S₃SeSn₄, two-dimensional (2D) nanosheet, both in-plane lattice constants changed by +2.25% by DFT (PBEsol) (remark: doubtful) => ionization energy 4.49 eV
Sn3S5Se, sheet by hybrid DFT (HSE06) (remark: doubtful) => ionization energy 6.89 eV
CdH₂O₂, two-dimensional (2D) nanosheet by PBEsol+U => ionization energy 4.31 eV
AsIn₂SbSe₃Te₃, two-dimensional (2D) nanosheet by HSEsol => ionization energy 5.83 eV
In2SeS, sheet, +2.4% biaxial strain in its plane by DFT (LDA) (remark: doubtful) => ionization energy 6.33 eV
antimony oxybromide, two-dimensional (2D) nanosheet by hybrid DFT (HSE06) => ionization energy 7.26 eV
AsSbSe2Te, sheet by hybrid DFT (HSE06) (remark: doubtful) => ionization energy 5.54 eV
germanium selenide, two-dimensional (2D) nanosheet, uniaxial Δa/a_0 = +0.8%, with a the shortest lattice vector by DFT (PBEsol) => ionization energy 4.34 eV